Calculated properties

[PBE+D3(BJ)] ordered In₀.₅Ga₀.₅S₀.₅Se₀.₅ (R3m, No. 160): unit-cell parameter a = 3.820 Å, c lattice constant = 24.00 Å, D_calc = 4.857 g/cm³, mean NN distance = 2.507 Å, avg. interlayer spacing = 7.999 Å